Simulation summary

| crystal | symmetry | system | method | remark | result |
|---|---|---|---|---|---|
| diamond(111) with H covering the rest of the surface | - | reaction PH2* → PH* + H* (decomposition of an adsorbed fragment; the group's H moves to a surface C atom that is two bonds from its site) at two neighbouring top atoms (C-PH2 and bare C), simulation box cross-sectional area: 0.88 nm2 | r2SCAN+rVV10 | its k-points omit Γ, so the gap may be too wide | computed gap of the thin slab with its surface states (before the step) 2.21 eV; computed gap of the thin slab with its surface states (at the transition state) 1.48 eV; computed gap of the thin slab with its surface states (with the products adsorbed) 1.08 eV |
| surface reaction NH2(ads) + O(ads) → NH(ads) + OH(ads) on Hf/N-terminated HfN(100) | - | - | harmonic transition-state theory on optB88-vdW//rev-vdW-DF2 | the same calculation in rev-vdW-DF2 missed its lab check on barriers | log10 of the forward rate constant in s⁻¹ (200 °C, per site at unit coverages) 8.9; log10 of the forward rate constant in s⁻¹ (300 °C, per site at unit coverages) 9.6; log10 of the forward rate constant in s⁻¹ (400 °C, per site at unit coverages) 10.1; log10 of the backward rate constant in s⁻¹ (300 °C, per site at unit coverages) 11.6 |
| the gas-phase dissociation MoCl4Br → MoCl4 + Br | - | - | CCSD(T)//ωB97X-D3(BJ) | not checked against measurements; some of this molecule's thresholds have a large triples correction | bond dissociation energy at 0 K 1.27 eV |
| amorphous indium-zinc oxide (1:5 In:Zn) | - | O atom (neighbours Zn at 1.96 Å (which has 4 O), Zn at 2.03 Å (4 O), Zn at 2.03 Å (4 O), In at 2.16 Å (5 O)), defect-free cell from quench 6, reconstructed into a lower-energy geometry, 1 eV spectral smearing, energy scale anchored to the experimental peak of ZnO | LAK with a full core hole on r2SCAN geometries | not checked against measurements; a learned potential made the glass | peak cross-section of the O K-edge absorption (1st of 4 peaks) 1.05 Mb; peak cross-section of the O K-edge absorption (2nd of 4 peaks) 0.71 Mb; peak cross-section of the O K-edge absorption (3rd of 4 peaks) 0.65 Mb; peak cross-section of the O K-edge absorption (4th of 4 peaks) 0.48 Mb |
| monoclinic zirconia | - | As substitutional on O, O sublattice position coordinated by 3 Zr atoms, mean separation 2.09 Å, total spin magnetization 1 μB (charge state +6), 0 μB (charge state +5), metastable state of the +5 defect | r2SCAN | it has rearranged away from the named sites; one charge is never the lowest (negative U); an unsure charge correction; the host also self-traps holes; such barriers missed their lab check, and real ones can be far lower | classical capture barrier from the configuration-coordinate curves (hole capture at charge +5) 0.15 eV |
| hexagonal La2O3 | P-3m1 | Mn on La's site, charge -1, spin 5/2, about C3v symmetry, nucleus: O with 1 Mn at 2.15 Å and 3 La at 2.33 Å, 2.15 Å from the atom with the most spin | HSE06 | - | net p spin on the atom (in its PAW sphere) 0.043 electrons |
| α-quartz SiO2 | P3221 | Mg on Si's site next to interstitial Li, net spin 2 μB at charge +1 and 1 μB at charge 0 | HISS | the spin is unsure; from an extrapolated curve; such barriers missed their lab check, and real ones can be far lower | classical capture barrier from the configuration-coordinate curves (hole capture at charge 0) 0.02 eV |
| isolated In adatom on the clean p(2×2) buckled-dimer Si(100) surface | - | - | transition-state theory on PBEsol with r2SCAN+rVV10's prefactor | the same calculation in r2SCAN+rVV10 missed its lab check on barriers; the search for paths was incomplete; a saddle lies slightly off the traced path | rate per path of hopping in the easiest direction (25 °C) 1.1e+08 s⁻¹; rate per path of hopping in the easiest direction (100 °C) 8.6e+08 s⁻¹; rate per path of hopping in the easiest direction (250 °C) 9.3e+09 s⁻¹; rate per path of hopping in the easiest direction (400 °C) 3.5e+10 s⁻¹ |